First-principles data

cubic ReTa (No. 221) / PBE / mean atomic volume: 16 Å³/atom
rhombohedral HgMo6S8 (No. 148) / r²SCAN / mean atomic volume: 19 Å³/atom
Li5CoCl8 (Immm) / r2SCAN+U / mean atomic volume: 19 Å³/atom
PtInI7 (P-1) / r2SCAN+rVV10 / mean atomic volume: 39 Å³/atom